Calculated properties

Q: What does HSE06 give for an Y2PtAg(110) slab [P4/mmm] (7.4 Å slab) (remark: doubtful: it includes the strain energy of another functional's geometry)?
A: The surface energy per unit area is 1.03 J m⁻².

Task: estimate the r2SCAN result for a LiSbS(010) slab [P21/m] (10.9 Å slab) (remark: doubtful: the cells may differ in a second way, such as a distortion that only some of them made, so their differences needn't come from the stated change).
Answer: surface energy per unit area 0.50 J m⁻²

Q: What does r2SCAN give for the (100) surface of Sc2In2GaN5 [C2/m] (13.8 Å film)?
A: The surface energy per unit area is 2.77 J m⁻².

Task: estimate the PBEsol result for a NiCu2Sn4(001) slab [C2/m] (10.3 Å slab).
Answer: surface energy per unit area 0.78 J m⁻²

Task: estimate the PBEsol result for the (100) surface of Ni3Cu2Al5 [Cmmm] (6.1 Å film).
Answer: surface energy per unit area 1.56 J m⁻²

Q: What does r2SCAN+SOC give for a Cs2Cd2SnTe4(010) slab [C2/m] (7.0 Å slab) (remark: doubtful: it includes the strain energy of another functional's geometry)?
A: The surface energy per unit area is 0.33 J m⁻².

Q: What does PBEsol give for a NiCu4Al2(010) slab [Cm] (8.9 Å slab)?
A: The surface energy per unit area is 1.86 J m⁻².

Task: estimate the r2SCAN result for a ScCuOS(101) slab [P4/nmm] (9.9 Å slab).
Answer: surface energy per unit area 0.45 J m⁻²

Q: What does PBEsol give for a W2Mo2Co(010) slab [Cm] (9.4 Å slab) (remark: doubtful)?
A: The surface energy per unit area is 3.27 J m⁻².

Task: estimate the WC result for a (010)-oriented surface of calcium peroxide (CaO2) [C2/c] (5.3 Å slab).
Answer: surface energy per unit area 1.52 J m⁻²

Q: What does PET-MAD-S 1.6 (machine-learned potential) give for the (100) surface of SrRhGa [P4/nmm] (13.1 Å film)?
A: The surface energy per unit area is 0.97 J m⁻².

Q: What does EAM (force field) give for a Co3Ag3Cu(11-20) slab [R3m] (6.7 Å slab)?
A: The surface energy per unit area is 1.36 J m⁻².

Q: What does HSE06 give for a Cs2Hg3Ge2S8(110) slab [P-1] (8.0 Å slab)?
A: The surface energy per unit area is 0.19 J m⁻².

Task: estimate the MS2 result for the (010) surface of InGaSb2 [Pmc21] (7.7 Å film) (remark: doubtful: it includes the strain energy of another functional's geometry).
Answer: surface energy per unit area 0.44 J m⁻²

Q: What does rev-vdW-DF2 give for a Pd2ZnIn2(100) slab [P4/mbm] (10.3 Å slab) (remark: doubtful: it includes the strain energy of another functional's geometry)?
A: The surface energy per unit area is 1.37 J m⁻².

Q: What does r2SCAN+SOC give for a Ta4W3Mo4(110) slab [C2/m] (8.9 Å slab) (remark: doubtful: it includes the strain energy of another functional's geometry)?
A: The surface energy per unit area is 3.21 J m⁻².

Task: estimate the HSE06 result for a TaMo2CN2(11-20) slab [P-6m2] (8.7 Å slab) (remark: doubtful: it includes the strain energy of another functional's geometry).
Answer: surface energy per unit area 3.18 J m⁻²

Q: What does PBEsol give for the (110) surface of Fr3FeF6 [Fm-3m] (6.8 Å film)?
A: The surface energy per unit area is 0.15 J m⁻².

Task: estimate the LDA result for a Ga3As2Sb(10-10) slab [P31m] (18.5 Å slab) (remark: doubtful: it includes the strain energy of another functional's geometry).
Answer: surface energy per unit area 0.62 J m⁻²

Q: What does PBEsol give for a CsCl-type CaPd(110) slab [Pm-3m] (12.3 Å slab)?
A: The surface energy per unit area is 0.81 J m⁻².

Q: What does MACE-MPA-0 (machine-learned potential) give for a Si4CGe3(11-20) slab [P3m1] (7.4 Å slab)?
A: The surface energy per unit area is 0.61 J m⁻².

Q: What does HSE06 give for an Ag2SnS2Te(100) slab [Cmc21] (6.1 Å slab)?
A: The surface energy per unit area is 0.15 J m⁻².

Task: estimate the PBEsol result for the (100) surface of LaCuNiGe2 [I-4m2] (8.3 Å film).
Answer: surface energy per unit area 1.48 J m⁻²

Task: estimate the HISS result for an Au3AgSn3(10-11) slab [R-3] (12.9 Å slab) (remark: doubtful: it includes the strain energy of another functional's geometry).
Answer: surface energy per unit area 0.54 J m⁻²